First-principles data

Within B3LYP-D4/C-PCM with no outer waters, [Ti(SO₄)₂(H₂O)₄] dissolved in water (pentagonal bipyramidal, singlet, ligand bound by 3 sulfuryl O; ligand, in any protonation state: sulfate) is found to have a shortest bond length from Ti to the ligand's sulfuryl O of 1.809 Å, a longest bond length from Ti to the ligand's sulfuryl O of 2.024 Å, a distance from Ti to the nearest coordinated water oxygen of 2.091 Å and a max. titanium–water bond length r(Ti–Ow) of 2.123 Å.